Calculated properties

We ran HSE06 on KAgSc2V4O14 (P21) and found that its formation energy is -2.6 eV/atom.
We ran HSE06+D3 on K2MgZnAs2 (P-4m2) and found that its formation energy is -0.7 eV/atom.
We ran PBEsol on Sn4SbTe2 (R-3m) and found that its formation energy is -0.1 eV/atom.
We ran r2SCANh on Mg2CdSb2 (Ibca) and found that its formation energy is -0.4 eV/atom.